## orthorhombic BeHF (space group #24)
r2SCAN+D3(BJ)-ATM results
mean clamped-ion dielectric constant: 2.077
long-wavelength refractive index n_∞ averaged over polarisation directions: 1.441

## Ca2CdAsSb (space group Cmc21), on the lattice of Ca2MgAsSb
r2SCAN meta-GGA results
remark: doubtful
mean clamped-ion dielectric constant: 9.910
long-wavelength refractive index n_∞ averaged over polarisation directions: 3.148